First-principles data

amorphous GeSe, reaction Ge-Se + HF → Ge-F + H-Se of one molecule with one Ge-Se bond, at one 2.37 Å bond picked as typical, with the attacked Ge bonded to 2 Se and 2 Ge, and the leaving Se to 2 Ge at an angle of 107° to the bond / rev-vdW-DF2 on r2SCAN+rVV10 geometries (remark: not checked against measurements; a learned potential made the glass; other bonds change too) / energy of the molecule beside the bond before it reacts (relative to the free gas and the empty glass) 0.35 eV